Task: estimate the r2SCAN meta-GGA result for Ba4As2Te (I-42d).
Answer: enthalpy of formation -1.60 eV atom⁻¹

Task: estimate the r2SCAN meta-GGA result for Zr2Ge2As (Amm2).
Answer: enthalpy of formation -0.85 eV atom⁻¹